DFT results

Crystal; Symmetry; System; Functional; net magnetic moment μ [μB/atom]
IrCo; P-3m1; (10-11) surface, 6.6 Å film; PBEsol; 0.86